Calculated properties

r2SCAN+rVV10 gives MgGeN2 [P-4m2] a magnetic moment of 0.00 μB/atom. DFT (r2SCAN) gives Ga7 In1 N8 [Cm] a magnetic moment of 0.00 μB/atom. r2SCAN+D4 predicts that Ge1 Sb1 Se1 [P2221] has a magnetic moment of 0.00 μB/atom. DFT (r2SCAN) gives PtGe2O6 [P-31m] a magnetic moment of 0.00 μB/atom. HSE06+D3 predicts that Br1 I2 O1 Ta1 [C2/m] has a magnetic moment of 0.00 μB/atom. r2SCAN+rVV10 predicts that As2 Ba1 Ce1 [R-3m] has a magnetic moment of 0.00 μB/atom. DFT (r2SCAN) gives RhTl3 [P42/mnm] a magnetic moment of 0.00 μB/atom. DFT (r2SCAN) gives N1 Sb1 Th1 Zn1 [P4/nmm] a magnetic moment of 0.00 μB/atom. DFT (r2SCAN) gives O4 Sb1 Sc1 [P21212] a magnetic moment of 0.00 μB/atom. B3LYP predicts that GeO2 (germanium oxide) [I4/m] has a magnetic moment of 0.00 μB/atom. hybrid DFT (HSE06) gives Ge3Si2O(PO4)6 [P-31c] a magnetic moment of 0.00 μB/atom. DFT (r2SCAN) gives ZrTaONS2 [P21] a magnetic moment of 0.00 μB/atom. DFT (r2SCAN) predicts that Zr3NbN4 [C2/m] has a magnetic moment of 0.00 μB/atom. PBE0 gives Ge4 O24 Sr8 Ti1 Zr3 [Pm-3m] a magnetic moment of 0.00 μB/atom. DFT (r2SCAN) gives Ca3 Hg3 Sb4 [P21/m] a magnetic moment of 0.00 μB/atom. DFT (r2SCAN) gives tetragonal perovskite TiSnO3 [P4mm] a magnetic moment of 0.00 μB/atom.